{"formula": "layered hexagonal (held flat) GaN with Mg on 12.5% of the cation sites and Mo on 4.17% of the cation sites", "case": "stress-free, one quasi-random Ga40Mg6Mo2N48 cell", "xc": "DFT-PBEsol", "remark": "not checked against measurements", "E − E_wz [meV per formula unit]": 312.7}
{"formula": "the reaction H2O2* → 2 OH* on Rh(111) precovered with 11.9 O per nm²", "case": "1.01 nm² cell", "xc": "harmonic transition-state theory on r2SCAN+rVV10//rev-vdW-DF2", "remark": "the same calculation in rev-vdW-DF2 missed its lab check on clean surfaces' barriers; the energy of spin polarization is rev-vdW-DF2's; any barrier to entering the layer is left out; the slab's lower magnetic state isn't used", "log10 of the reactive sticking coefficient at 300 °C, neglecting site blocking by the layer": -0.5}
{"formula": "CoSi2", "sg": "Fm-3m, No. 225", "case": "randomly distributed Cu_Co substitutional defects, Co-site fraction 17%, overall site fraction 5.8/100", "xc": "DFT-PBEsol", "r.m.s. atomic displacement √⟨u²⟩ relative to the lattice sites [angstrom]": 0.05, "maximum principal strain across cells, referenced to the volume-matched perfect crystal, with an uncertainty of up to 2 percentage points [%]": 0.3}
{"formula": "Dy2O3", "sg": "Ia-3, No. 206", "case": "interstitial palladium (Pd_i)", "xc": "DD-RSH-CAM", "remark": "a lower state may be missing; less sure for a partly filled d or f shell; the host's gap may be too wide; this method missed its lab check", "donor level (+1/0) above E_v [eV]": 4.13, "donor ionization energy (+1/0) [eV]": 2.60, "transition level (0/-2) above E_v [eV]": 5.71, "transition level (0/-2) below E_c [eV]": 1.01}
{"formula": "gas-phase protolysis Co(EtCp)2 + HCOOH → Co(EtCp)(HCOO) + EtCpH", "case": "EtCpH: 1-ethylcyclopentadiene", "xc": "ωB97M-V//ωB97X-D3(BJ)", "remark": "this method missed its lab check on transition metals' reaction enthalpies; a ground state's spin is unsure", "ΔH_rxn at 298 K [kJ/mol]": 15.2, "reaction Gibbs energy Δ_rG at 100 °C and 1 bar [kJ/mol]": -2.8, "reaction Gibbs energy Δ_rG at 200 °C and 1 bar [kJ/mol]": -6.7, "reaction Gibbs energy Δ_rG at 300 °C and 1 bar [kJ/mol]": -10.4, "reaction Gibbs energy Δ_rG at 400 °C and 1 bar [kJ/mol]": -13.9}
{"formula": "the aqueous cleavage of the Si-Si bond of Si(OH)3-SiH2SiH3 (a cluster model of silicon) by HF", "case": "3 further explicit waters, etchant at 1 mol/L, associative path", "xc": "ωB97M-V/SMD//B3LYP-D4", "remark": "this method missed its lab check", "product complex (PC) electronic energy relative to infinitely separated reactants [kJ/mol]": -166.2}
{"formula": "Co_4 cluster on the clean AlN(10-10) surface", "case": "most favorable adsorption geometry found, cluster unreacted with the surface", "xc": "HSE06+D3(BJ)//r2SCAN+rVV10", "remark": "the same calculation in r2SCAN+rVV10 missed its lab check", "energy gain per atom on clustering of isolated adatoms (positive if clustering is favorable) [eV]": 0.34, "mean adsorption energy per atom relative to free atoms (positive = exothermic) [eV]": 2.69, "ΔE of fission into supported clusters of size 2 and 2 [eV]": -0.16}
{"formula": "hexagonal La2O3", "sg": "P-3m1, No. 164", "case": "silicon–oxygen complex (Si_La–O_i), charge +2, spin 1/2, about Cs symmetry, nucleus: O with 1 O at 1.32 Å and 2 La at 2.59 Å, part of the defect and with the most spin", "xc": "DFT-HSE06", "¹⁷O principal hyperfine coupling constant (smallest in magnitude) [MHz]": 50.4, "¹⁷O A-tensor eigenvalue of intermediate magnitude [MHz]": 53.0, "largest-magnitude principal value of the ¹⁷O hyperfine tensor [MHz]": -243, "core spin-polarisation contribution to A_iso(¹⁷O) [MHz]": 81.9}
{"formula": "ordered Mg0.125Zn0.875Se", "sg": "F-43m, No. 216", "case": "substitutional tellurium impurity at the selenium site (TeSe), ordered alloy, 16e site, 4 Zn neighbours at a mean 2.47 Å, pure elements as reservoirs", "xc": "rev-vdW-DF2 with HSE06 band edges", "remark": "not checked against measurements", "E_form (E_F at midgap) [eV]": 0.72, "preferred defect charge q with the electron chemical potential at mid-gap [e]": 0.00}
{"formula": "chlorine-passivated Si0.5Ge0.5(100)-2×1 surface (one Cl on each dimer atom)", "case": "surface Si atom (bonded to 2 Si and Ge, and to O of the adsorbate; 3.4 Å below the adsorbate-free surface's top heavy atom) beside adsorbed atomic O, θ = 0.82 nm⁻²", "xc": "r2SCAN ΔSCF on r2SCAN+rVV10 geometries", "remark": "one random arrangement of the alloy; a bond of the surface opens", "Si 2p3/2 binding energy (referenced to the vacuum level of the adsorbate-free surface, calibrated to one measured line) [eV]": 106.04, "Si 2p3/2 binding energy shift relative to the substrate peak [eV]": 0.73, "Si 2p3/2 core-level shift excluding final-state screening, relative to the same line of the substrate [eV]": 0.37, "final-state term of ΔE_B(Si 2p3/2) relative to the substrate peak [eV]": 0.36}
{"formula": "α-AlF3(01-12), 5c site", "case": "ligand transfer F* + Al(C2H5)3 → C2H5* + AlF(C2H5)2, which hands C2H5 to a top Al atom (originally bonded to 5 F), simulation cell with a 1.92 nm² cross-section parallel to the surface", "xc": "HSE06-D3(BJ)//r2SCAN+rVV10", "remark": "r2SCAN+rVV10 missed its lab check on barriers; a higher saddle may lie on the way; a lower path may exist; a more strongly bound state lies off this path; the product has a lower form", "overall activation energy with desorption included, taken as the largest climb from any state to a later one [eV]": 3.15}
{"formula": "gaseous S(OtBu)2", "case": "name: bis(tert-butoxo)sulfur", "xc": "binary-encounter-Bethe (BEB) theory on Hartree-Fock orbitals with an ωB97M-V threshold", "remark": "this method missed its lab check", "peak electron-impact TICS [Å²]": 26.6}
{"formula": "m-HfO2", "case": "scandium–hydrogen complex (Sc_Hf–H_i), charge -1, spin 1/2, about C1 symmetry, nucleus: Sc with 7 O at 2.10 to 2.23 Å and 1 H at 2.38 Å, part of the defect, 4.14 Å from the atom with the most spin", "xc": "DFT-HSE06", "remark": "transition-metal guests' couplings missed their lab check; this charge is never the stable one", "⁴⁵Sc principal hyperfine coupling constant (smallest in magnitude) [MHz]": -0.31, "scandium-45 principal hyperfine parameter of second-largest magnitude [MHz]": 0.78, "largest-magnitude principal ⁴⁵Sc HFCC [MHz]": -1.69, "core-polarization contribution to the ⁴⁵Sc isotropic hyperfine coupling constant [MHz]": -1.99}
{"formula": "elementary step MoO2Cl2* → MoO2Cl* + Cl* on Mo3Si(110) (Si termination) with N(CH3)2 pre-adsorbed at 3.7 per nm²", "case": "1.35 nm² of surface per periodic cell", "xc": "harmonic transition-state theory on optB88-vdW//rev-vdW-DF2", "remark": "the same calculation in rev-vdW-DF2 missed its lab check on clean surfaces' barriers; the layer rearranges into a higher form than its reference, and a lower one may exist; the search may have missed a lower arrangement of the layer; may be too fast, as any rise to the separated fragments isn't counted", "log10 of the forward rate coefficient in s⁻¹ at 200 °C": 6.3, "log10 of the forward rate coefficient in s⁻¹ at 300 °C": 7.4, "log10 of the forward rate coefficient in s⁻¹ at 400 °C": 8.2, "log10 of the reactive sticking coefficient at 300 °C, neglecting site blocking by the layer": 0.0}
{"formula": "HfN", "sg": "Fm-3m, No. 225", "case": "unsupported 1.17-nm-thick nanosheet with (111) faces, made, conduction along [10-1] at 300 K, 9 layers of atoms, each face ending in hafnium", "xc": "PBEsol + non-self-consistent spin-orbit coupling on rescaled r2SCAN geometries", "remark": "not checked against measurements; functionals differ widely on its moments", "ballistic Landauer conductance per unit width at μ − E_F = -0.2 eV [G₀/nm]": 11.3, "ballistic Landauer conductance per unit width at μ − E_F = -0.1 eV [G₀/nm]": 12.3, "ballistic Landauer conductance per unit width at μ − E_F = +0.1 eV [G₀/nm]": 11.7, "ballistic Landauer conductance per unit width at μ − E_F = +0.2 eV [G₀/nm]": 10.6}
{"formula": "gaseous Zn(NCO)2", "case": "name: bis(isocyanato)zinc", "xc": "binary-encounter-Bethe (BEB) theory on Hartree-Fock orbitals with an ωB97M-V threshold", "remark": "this method missed its lab check", "peak electron-impact TICS [Å²]": 10.5}
{"formula": "unsupported (010) thin film of brookite-phase TiO2 with 6 cation layers", "case": "indexing cell 9.2 Å × 5.4 Å × 5.1 Å, H2O uptake of 5 per 47 Å² per side", "xc": "PBEsol on r2SCAN+rVV10 geometries", "remark": "the same calculation in r2SCAN+rVV10 missed its lab check", "specific surface energy (mean of both faces, relative to the crystal and free H2O at 0 K) [J/m^2]": -0.7, "reaction energy per H2O taken up by the bare film (negative if exothermic) [eV]": -0.947}
{"formula": "W", "sg": "Im-3m, No. 229", "case": "(211) surface plane, assuming the surface does not reconstruct", "xc": "RPBE on rescaled PBEsol geometries", "remark": "not checked against measurements", "workfunction [eV]": 4.2, "lab value": "work function 4.5 eV ((211) face, photoelectric)"}
{"formula": "polar orthorhombic (Pca21) ZrO2 with In on 6.25% of the cation sites and compensating vacancies on 1.56% of the O sites", "case": "(001) film at 0% biaxial strain, one quasi-random Zr30In2O63 cell, uniform polarization reversal with the polar and spacer layers swapping roles", "xc": "r2SCAN+rVV10", "volume per cation at the transition state [Å^3]": 34.08, "computed band-gap energy (at the transition state) [eV]": 4.0}
{"formula": "Sb cluster of 5 atoms on β-Si3N4(10-10) carrying 4.5 NH2/nm² and 4.5 NH/nm²", "case": "lowest in energy among the heaped or upright isomers", "xc": "r2SCAN+rVV10", "d_min(Sb-Sb) in the cluster [angstrom]": 2.83, "min. distance to a surface hydrogen atom [angstrom]": 2.99, "cluster net charge from Bader analysis [e]": 0.05, "Hirshfeld net spin population N↑ − N↓ of the cluster [μB]": 1.0, "metal–support adhesion energy of the whole cluster, with the free cluster held in its adsorbed shape (positive if bound) [eV]": 0.83}
{"formula": "cubic ZnSe", "case": "lithium–hydrogen complex (Li_Zn–H_i), charge 0, atom: Li with 3 Se at 2.39 to 2.40 Å, part of the defect", "xc": "DFT-r2SCAN", "ground-state q_Bader(Li) [e]": 0.84}
{"formula": "4H-SiC", "sg": "P63mc", "case": "Al on Si's site next to Al on Si's site, on the hexagonal site of Si and the hexagonal site of Si, net spin 1 μB at charge -1 and 0 μB at charge -2", "xc": "DFT-r2SCAN", "remark": "the pair isn't bound at some charges; such values missed their lab check", "lattice relaxation energy in charge state -1, starting from the relaxed structure of charge state -2 [eV]": 0.17, "Huang–Rhys factor in charge state -1, starting from the geometry of charge state -2": 2.3, "effective phonon energy ħΩ in charge state -1, along the -1/-2 configuration coordinate [meV]": 53, "lattice relaxation energy in charge state -2, starting from the relaxed structure of charge state -1 [eV]": 0.23, "Huang–Rhys factor in charge state -2, starting from the geometry of charge state -1": 2.8, "effective phonon energy ħΩ in charge state -2, along the -1/-2 configuration coordinate [meV]": 66}
{"formula": "a single Pd adatom on monolayer 1T-HfS2", "xc": "rev-vdW-DF2", "remark": "the same calculation in r2SCAN+rVV10 missed its lab check on metal adatoms", "adatom adsorption energy E_ads (gas-phase atom as zero, negative if bound) [eV]": -3.402}
{"formula": "reaction Al(CH3)2Cl* → Al(CH3)Cl* + CH3* on Al/Sc-terminated Al3Sc(111) precovered with 2.5 Me-amd per nm²", "case": "2.03 nm² cell, Me-amd: N,N'-dimethylacetamidinate", "xc": "optB88-vdW//rev-vdW-DF2", "remark": "the same calculation in rev-vdW-DF2 missed its lab check on clean surfaces' barriers; the layer rearranges into a higher form than its reference, and a lower one may exist; it binds differently on the clean surface; the clean surface's cell may differ in width", "transition-state energy relative to that on the clean surface, both referenced to the gas phase [eV]": 0.39}
{"formula": "TiO2 (anatase, 16 f.u.) with Lu on 1 of the Ti sites and F on 1 of the O sites", "case": "stress-free Pm cell, most stable ordering found, in the frame of the ideal anatase cell with a ≤ b", "xc": "DFT-PBEsol", "remark": "the same calculation in PBEsol on the r2SCAN+rVV10 structure missed its lab check", "optical dielectric constant along the a axis": 6.30, "high-frequency relative permittivity ε_∞ in the b direction": 6.51, "optical permittivity ε_∞ along c": 5.94}
{"formula": "surface formed when 4.7 Br atoms per nm² are added to clean Ge(100) with p(2×2) dimer buckling", "case": "recoil ejection of Br from the surface, single trajectory, topmost Br bonded to 1 surface Ge atom and given 3.774 eV of kinetic energy along the outward normal, 1.28 nm² supercell, T = 0 K", "xc": "r2SCAN molecular dynamics", "ΔPE at 17.5 fs [eV]": 0.73, "ΔPE at 39.27 fs [eV]": 1.64, "ΔPE at 66.81 fs [eV]": 2.37, "ΔPE at 101.7 fs [eV]": 2.76, "ΔPE at 137.7 fs [eV]": 2.87}
{"formula": "H3O⁺-mediated Sc–N bond hydrolysis in ScF2(H2O)–NHSc(OH)2(H2O) (ScN cluster model) in aqueous solution", "case": "hydrolysis reaction, 3 additional explicit waters, etchant concentration 1 mol/L", "xc": "PBE0-D3(BJ)/SMD//B3LYP-D4", "remark": "this method missed its lab check; includes the metal's uptake of water; the metal may hold too few waters; forms with a further bridge, which can be much lower, were left out", "Gibbs free energy of association of the separated reactants into the reactant complex at 25 °C [kJ/mol]": -106.5, "free energy of the activated complex relative to the isolated reactants, Sc-N rupture and H transfer, 25 °C [kJ/mol]": -56.8, "relative Gibbs energy of the post-reaction complex (25 °C, separated reactants as zero) [kJ/mol]": -156.3}
{"formula": "amorphous HfOF2", "case": "ligand transfer F* + HCl → Cl* + HF, which hands Cl to a top Hf atom (originally bonded to 6 F), 1.39 nm² cell", "xc": "transition-state theory on RPBE//r2SCAN+rVV10", "remark": "r2SCAN+rVV10 missed its lab check on barriers; one site of one small amorphous model; the barrier may be largely the molecule's release from another site", "log10 of the rate per vacant site in s⁻¹ for barrier crossing from the gas phase, 1 Torr and 150 °C": -3.8, "log10 of the rate per vacant site in s⁻¹ for barrier crossing from the gas phase, 1 Torr and 250 °C": -2.6, "log10 of the rate per vacant site in s⁻¹ for barrier crossing from the gas phase, 1 Torr and 350 °C": -1.8}
{"formula": "amorphous 1:3:2 indium-gallium-zinc oxide", "case": "O atom (bonded to 2 In and 2 Ga; to 2 In and 1 Ga without the defect; 3.13 Å from the defect) at interstitial H (charge +1; as a hydroxyl; nearest metals Zn at 2.3 Å, In at 2.6 Å, Ga at 2.8 Å, Zn at 2.9 Å and Ga at 2.9 Å)", "xc": "LAK on r2SCAN geometries", "remark": "such values missed their lab check; a learned potential made the glass; includes a lasting rearrangement of the glass", "oxygen-17 quadrupolar coupling C_Q [MHz]": 2.04}
{"formula": "wurtzite GaN", "case": "iron–zinc complex (FeGa–ZnGa), charge 0, spin 2, about C1 symmetry, nucleus: Ga with 4 N at 1.94 to 1.97 Å, 3.2 Å from the atom with the most spin", "xc": "DD-PBE0 on HSE06 geometries", "⁶⁹Ga quadrupolar coupling constant C_Q [MHz]": 12.3, "Voronoi spin population of the atom [electrons]": 0.015}
{"formula": "amorphous InGaZnO4 cooled from the melt at 3 K/ps", "case": "O atom (bonded to 1 In and 3 Zn; 3.89 Å from the defect) at an O vacancy holding two H (charge +2; as one H on metal and a hydroxyl; the missing O was bonded to 2 In and 2 Zn; nearest metals In at 2.1 Å, In at 2.1 Å, Zn at 2.2 Å, Zn at 2.5 Å and Ga at 3.4 Å)", "xc": "DFT-r2SCAN", "remark": "such values missed their lab check; a learned potential made the glass", "oxygen-17 quadrupolar coupling C_Q [MHz]": -2.89, "asymmetry η_Q of the quadrupole coupling tensor": 0.56}
{"formula": "product complex of the gas-phase reaction Ru(cyclo[CHCHCHCHN])(EtCp) + Si(O)(OSiH3)3 → Ru(cyclo[C(CHCH3)CHCHCHCH])(cyclo[CHCHCHCHN]) + Si(OH)(OSiH3)3", "case": "doublet; second reactant: a molecular model of a non-bridging oxygen, which is an Si-O radical; surface modeled: silica", "xc": "PW6B95-D3(BJ)//ωB97X-D3(BJ)", "remark": "not checked against measurements", "ΔH_298 with respect to the isolated reactants [kJ/mol]": -190.4}